[r2SCAN meta-GGA] Sc₃Pd₂Al₇ [#166]: second-order elastic constant C11 = 196 GPa, second-order elastic constant C12 = 56.6 GPa, second-order elastic constant C13 = 60.9 GPa, second-order elastic constant C33 = 230 GPa, second-order elastic constant C44 = 67.5 GPa, second-order elastic constant C14 = -4.0 GPa
[r2SCAN meta-GGA] In₅Sb [#38]: ρλ product along the least favorable axis = 18.3 ×10⁻¹⁶ Ω m²
[r2SCAN meta-GGA] SrRu₂AsP [#107]: intraband plasma frequency = 3.59 eV, root mean square (RMS) electron velocity on the Fermi surface = 5.38 ×10⁵ m/s, ρ0 × λ = 21.6 ×10⁻¹⁶ Ω m², smallest intraband plasma frequency = 3.30 eV, maximum plasma frequency = 3.72 eV, resistivity–mean free path product along the best axis = 20.6 ×10⁻¹⁶ Ω m²
[r²SCAN+U] Ba₃ScTi₂O₈ [#164]: saturation magnetic polarisation Js = 0.052 T, spin polarization of the density of states at the Fermi level = 99 %